{"compound": "a-SiO₂ surface at a coverage of 4.1 OH/nm²", "system": "band of the O-H stretch of OH bonded to Si (one mode per cell) at the reacting site before the step O-H* + O-MoCl4* → (O)2MoCl3* + HCl (earlier: MoCl5 binds at O-H and loses Cl as HCl), slab model with a cell area of 1.5 nm²", "method": "r²SCAN+rVV10", "remark": "such values missed their lab check in r2SCAN+rVV10; one small patch, and a learned potential made the glass", "harmonic wavenumber [cm⁻¹]": 3809, "anharmonic wavenumber ν̃_anh (Morse approximation) [cm⁻¹]": 3623, "harmonic frequency of the deuterated isotopologue (D replacing H) [cm⁻¹]": 2775}